Calculated properties

Within rev-vdW-DF2, the band of the Si-P stretch of PH2 bonded to Si (mixed with the motion of the slab's own bonds; one mode per cell) at the reacting site after the step PH3(g) → PH2* + H* (at the two atoms of one dimer (bare Si and bare Ge)) on adsorbate-free Si(001)-(2x1) (lateral cell size 2.4 nm²) (remark: the product may have lower forms) is found to have a harmonic wavenumber of 447 cm-1. Within rev-vdW-DF2, the band of the N-C stretch of CH3 bonded to N (mixed with the C-C stretch of CH3 bonded to C; the lower in wavenumber of 2 such; 2 modes per cell) at the reacting site before the step O-H* + O-Hf(NEtMe)3* → (O)2Hf(NEtMe)2* + HNEtMe (earlier: Hf(NEtMe)4 binds at O-H and loses NEtMe as HNEtMe) on amorphous SiO2 with 4.1 OH per nm² (1.5 nm² cell) (remark: such values missed their lab check in r2SCAN+rVV10; one small patch, and a learned potential made the glass) is found to have a harmonic wavenumber (intensity-weighted mean) of 985 cm-1.